1. InBN2 (P3m1, No. 156): HSE06@PBE calculated smallest valence-to-conduction band gap at the same k-point 1.798 eV
2. V2O2Se (I41md), at 4.5 GPa: DFT-PBEsol mean atomic volume 13 Å³/atom
3. SnSi2C3 (P3m1), -1% biaxial strain in the (0001) plane: RPBE+D3 energy difference ΔE with respect to the unstrained lattice 3.458 meV per atom, average in-plane stress (tensile positive) -4.221 GPa
4. NbBSi2 (R3m, No. 160), +1.5% biaxial strain in the (0001) plane: DFT-PBEsol strain perpendicular to the (0001) plane -1.038 %
5. Fe6GaSn (P-6m2, No. 187), no spin: DFT-PBEsol a 5.162 Å, c-axis length 4.063 Å, crystallographic density Dx 9.272 g cm⁻³
6. Ni2AuSn (P4/mmm): MACE-MPA-0 (machine-learned potential) mean atomic volume 15 Å³/atom
7. CsGaS2-mC16, -2.4% biaxial strain in the (001) plane: RPBE calculated bandgap energy 3.1 eV
8. PtRh4Al5 (P4/m, No. 83): PET-OMat-S (machine-learned potential) (remark: without LO-TO splitting) highest phonon wavenumber at q = 0 (without LO–TO splitting) 345 cm^-1
9. IrCoAl2 (P4/mmm, No. 123), +3.6% uniaxial strain along [001]: DFT-PBE net magnetization 0.1 μ_B/atom
10. HfTi2W3N6 (P3m1, No. 156), -2% biaxial strain in the (0001) plane: DFT-r2SCAN a 2.832 Å, c-axis length 17.16 Å, crystallographic density Dx 12.68 g cm⁻³, average distance from each atom to its closest neighbor 2.157 Å, shortest W–X distance (X in the first shell) 2.170 Å, d_max from W to its first coordination shell 2.196 Å
11. cotunnite-type barium hydride: DFT-PBE enthalpy of formation -0.5 eV atom⁻¹ [measured: formation enthalpy -40.9 kcal/mol (298 K)]
12. VMoCl4 (P2/m): WC (remark: doubtful) net magnetization 0.3 μ_B/atom